Simulation summary

1. tetragonal Zn2Pd3ZrH in P4/mmm: DFT-r2SCAN density ρ 9.58 g/cm^3, energy above the convex hull of competing phases 92 meV atom⁻¹, E_coh 3.89 eV per atom, total DOS at the Fermi energy 0.39 per eV per atom
2. monoclinic WO2Cl2 in Cc: r²SCAN+D4 calculated Kane energy EP of the lowest direct interband transition 0.06 eV